Calculated properties

Ti3Nb2C4 (space group C2/m), B_C (next to 1 Nb and 5 Ti), 1 in 12 by HISS -> density of states within about 0.4 eV of the Fermi level 0.257 states/eV per atom